DFT results

compound  symmetry  case  theory  substitution energy [eV]
Na2ScO6I  R-3  Br substituting for I, 1 in 4  r2SCAN+D3(BJ)+SOC  5.09
TiZrTaSe6  -  Co_Ti center in a sheet, site fraction 1/4  DFT-PBEsol  3.01